DFT results

C13H21ClO4 (space group P-1, No. 2) by r2SCAN+rVV10 -> computed smallest direct band-gap energy Eg,dir 4.17 eV
ordered Sb2Se0.75S2.25 (space group P-1, No. 2) by r2SCAN+rVV10 -> hole effective mass at 10° from the b axis 0.94 m_0, mh* along a 1.3 m_0, effective mass of holes at 10° to the ab-plane normal 3.0 m_0
Cs2UO2Br4 (space group P21/c) by r2SCAN with spin–orbit coupling -> valence-band spin splitting 0.00 meV, valence-band spin-splitting constant 0.00 eV Å, spin splitting of the conduction band 0.00 meV, conduction-band spin-splitting constant α 0.00 eV Å
Ba2MgAg (space group Cmcm) by DFT-r2SCAN -> crystal density 4.59 g/cm³
AuGa5Mg (space group P4/mmm, No. 123) by DFT-r2SCAN -> V/N 19 Å^3/atom
Ag2BSe4Sr (space group I222, No. 23) by DFT-r2SCAN -> elastic constant C44 17.8 GPa, elastic constant C55 22.4 GPa, elastic constant C66 23.8 GPa
Rh2Ga (space group Pnma) by DFT-r2SCAN -> bare plasma frequency ωpl 3.30 eV, root-mean-square Fermi velocity 3.07 ×10⁵ m/s, ρ0 × λ 14.7 ×10⁻¹⁶ Ω m², ωp,min 2.45 eV, largest intraband plasma frequency 3.92 eV, ρλ product along the best axis 10.9 ×10⁻¹⁶ Ω m²
rhombohedral BiAlO3 (space group R3c) by DFT-r2SCAN -> average Bader volume per Bi atom 16.5 Å³, average Bader volume per Al atom 3.2 Å³, average Bader volume per O atom 12.0 Å³